Simulation summary

PET-OMat-S (machine-learned potential) gives ordered MnS$_{0.5}$Se$_{0.5}$ in C2/m, no. 12 (under uniaxial strain of -0.8% in the [001] direction) a ΔE vs. the undeformed cell of 0.193 meV atom⁻¹ and an axial stress under uniaxial loading (tensile positive) of -0.435 GPa.

PBE+U predicts that strontium vanadium silver oxide (Sr$_4$V$_2$AgO$_9$) in Fmm2, no. 42 has a ΔH$_f$ of -2.66 eV atom⁻¹.

DFT-PBE gives Nb$_2$O$_{10}$PSb in Pm, no. 6 a mean atomic volume of 14.7 Å³ per atom.

rVV10 gives CGePbTe in R3m, no. 160 (remark: without LO-TO splitting) a highest phonon wavenumber at q = 0 (without LO–TO splitting) of 649 1/cm.

PBEsol+D3(BJ) predicts that rock salt BrCs in Fm$\bar{3}$m, no. 225 (-3% equibiaxial strain in (001)) has a lowest Γ-point phonon frequency excluding acoustic modes (imaginary reported as negative) of 80.13 1/cm.

DFT-PBEsol predicts that anatase O$_2$Ti in I4$_1$/amd, no. 141 (+1.5% equibiaxial strain in (100)) has a harmonic mean of the directional hole effective masses of 1.437 m_e, a ΔE vs. the undeformed cell of 4.298 meV atom⁻¹ and an avg. in-plane stress (+ = tension) of 4.002 GPa. In the lab, unstrained O2Ti (anatase, I41/amd) shows a hole mass of 0.8 m_e.

DFT-r2SCAN predicts that palladium phosphide (Pd$_3$P) in I$\bar{4}$, no. 82 (remark: doubtful: it includes the strain energy of another functional's geometry) has a ΔH$_f$ of -0.44 eV atom⁻¹.

DFT-PBEsol gives a sheet of lead iodide (PbI$_2$) (biaxially strained in plane by +1%) a VBM depth below vacuum of 6.37 eV.

DFT-PBE gives lanthanum yttrium oxide (LaYO$_3$) in P3m1, no. 156 (under uniaxial strain of -0.75% in the [1$\bar{1}$00] direction) (remark: doubtful) a harmonic mean of the directional hole effective masses of 1.174 m_e.

WC gives ordered In$_{0.5}$Al$_{0.5}$Sb in Amm2, no. 38 a DOS within ~0.2 eV of E$_F$ of 0.460 states/eV per atom.

optB88-vdW gives gallium telluride (Ga$_2$Te$_5$) in I4/m, no. 87 a m$_e$* of 0.16 m_e.

r2SCAN+rVV10 gives AlGa$_2$N$_2$Sb in P3m1, no. 156 a cell length a of 3.126 Å, a c-axis lattice parameter of 11.46 Å, a volumetric mass density of 5.412 g/cc and an average nearest-neighbor distance of 2.065 Å.

PET-OMat-S (machine-learned potential) predicts that CdHgS2 in R3m has an elastic stiffness constant C$_{44}$ of 14.87 GPa, a Hill-averaged Poisson ratio of 0.348, a longitudinal wave speed c$_L$ in a polycrystal of 3.544 km s⁻¹, an aggregate shear-wave velocity V$_S$ of 1.709 km s⁻¹ and a Debye temperature Θ$_D$ from the average sound velocity of 191.8 K.

DFT (LDA) gives wurtzite AlN a lowest Γ-point phonon frequency excluding acoustic modes (imaginary reported as negative) of 239.0 1/cm.

DFT (LDA) gives a sheet of MnPTe$_3$ (biaxially strained in plane by +3%) (remark: doubtful) a ΔE vs. the undeformed cell of 15.82 meV atom⁻¹.

DFT-PBEsol predicts that a sheet of SSeZr (biaxially strained in plane by -0.8%) has a VBM depth below vacuum of 5.68 eV.

DFT-PBEsol gives the Mn-Co-Ni compound Mn$_2$CoNi in Fm$\bar{3}$m, no. 225 (at 6 GPa) a DOS within ~0.2 eV of E$_F$ of 0.907 states/eV per atom, an average v$_F$ of 2.100 10⁵ m/s, a spin polarization near the Fermi level of 23.34 % and a largest on-site spin moment of 3.080 Bohr magnetons.

DFT-r2SCAN predicts that lithium molybdenum iron phosphide (Li$_4$MoFe$_3$P$_4$) in Amm2, no. 38 (remark: doubtful) has a DOS within ~0.4 eV of E$_F$ of 0.354 states/eV per atom, a spin polarization near the Fermi level of -3.30 % and a largest on-site spin moment of 2.088 Bohr magnetons.

DFT-r2SCAN predicts that the Ru-Ni compound RuNi in P4/mmm, no. 123 (under uniaxial strain of +1.5% in the [100] direction) has a DOS within ~0.2 eV of E$_F$ of 1.224 states/eV per atom, an average v$_F$ of 4.128 10⁵ m/s, a ΔE vs. the undeformed cell of 2.102 meV atom⁻¹ and an axial stress under uniaxial loading (tensile positive) of 3.474 GPa.

SevenNet-0 (machine-learned potential) gives tin oxide (SnO) in Pmn2$_1$, no. 31 (remark: doubtful: it includes the strain energy of another functional's geometry) a ΔH$_f$ of -1.24 eV atom⁻¹. Experiment gives SnO (tetragonal, P4/nmm) a formation enthalpy of -286 kJ/mol.

PET-MAD-S 1.6 (machine-learned potential) predicts that GeHf$_2$O$_8$Ti in P2, no. 3 (under uniaxial strain of -0.75% in the [001] direction) has a ΔE vs. the undeformed cell of 0.203 meV atom⁻¹ and an axial stress under uniaxial loading (tensile positive) of -0.705 GPa.

HSE06@PBE gives cadmium indium sulfide (CdIn$_2$S$_4$) in C2, no. 5 a calculated energy band gap of 2.45 eV. Experiment gives CdIn2S4 (spinel, Fd-3m) a band gap of 2.3 eV.

DFT-PBE predicts that TaMnB4 in P63mc (spins ferromagnetic) has a net magnetization of 0.23 μB per atom.

PET-OMat-S (machine-learned potential) gives In2AlSbAs2 in I-4m2 (remark: without LO-TO splitting) a highest phonon wavenumber at q = 0 (without LO–TO splitting) of 317 1/cm.